Q: What does PBEsol give for CuAu-ordered GaP0.5As0.5 (+2% (001) biaxial strain, out-of-plane dimension fixed) (remark: doubtful: the k-mesh, or the interpolation on it, may be too coarse)?
A: The direction-averaged optical dielectric constant is 13.36.

Task: estimate the SOGGA result for SnNaCl3 (Pm, no. 6).
Answer: direction-averaged optical dielectric constant 3.189 and zero-frequency electronic refractive index (directional average) 1.786

Task: estimate the SG4 result for ordered Cd0.2Zn0.8Se0.2Te0.8 (Imm2, no. 44) (remark: doubtful).
Answer: direction-averaged optical dielectric constant 8.813 and zero-frequency electronic refractive index (directional average) 2.969

Task: estimate the PBEsol result for GeSn3O8 (P2/m) (remark: doubtful).
Answer: direction-averaged optical dielectric constant 4.674 and zero-frequency electronic refractive index (directional average) 2.162

Q: What does HLE16 give for ZrCdSi2O7 (C2, no. 5)?
A: The direction-averaged optical dielectric constant is 3.111 and the zero-frequency electronic refractive index (directional average) is 1.764.

Task: estimate the PBEsol result for MgSbTe2Cl (C2/m) (remark: doubtful).
Answer: direction-averaged optical dielectric constant 10.55 and zero-frequency electronic refractive index (directional average) 3.248

Task: estimate the PBEsol result for Ba2PBr (R-3m, no. 166) (remark: doubtful).
Answer: direction-averaged optical dielectric constant 5.960 and zero-frequency electronic refractive index (directional average) 2.441

Task: estimate the PBEsol result for HfZrO2Se2 (Pmm2) (at 2.5 GPa) (remark: doubtful).
Answer: direction-averaged optical dielectric constant 10.54 and zero-frequency electronic refractive index (directional average) 3.247

Q: What does r²SCAN give for C16H16N2Te4 (P-1, no. 2) (remark: doubtful)?
A: The direction-averaged optical dielectric constant is 5.547 and the zero-frequency electronic refractive index (directional average) is 2.355.

Task: estimate the EV93 result for In2CaI4 (C2/m, no. 12).
Answer: direction-averaged optical dielectric constant 5.268 and zero-frequency electronic refractive index (directional average) 2.295

Task: estimate the PBEsol result for CdPb2O3 (I4/mmm, no. 139) (remark: doubtful).
Answer: direction-averaged optical dielectric constant 9.755 and zero-frequency electronic refractive index (directional average) 3.123

Q: What does N12 give for Na2GaH5 (P4/mmm) (remark: doubtful)?
A: The direction-averaged optical dielectric constant is 3.612 and the zero-frequency electronic refractive index (directional average) is 1.900.